Calculated properties

Crystal	Symmetry	Theory	Volume [Å³ per atom]
RbTl2NbSe4	I-42m	r2SCAN meta-GGA	33
W2SiN	P2	GGA-PBEsol	13
ordered In0.75Ga0.25Se	Cm	PET-OMAD-S+D3(BJ) (machine-learned potential)	26
LaPd3Sn	Imma	PET-MAD-S 1.6 (machine-learned potential)	21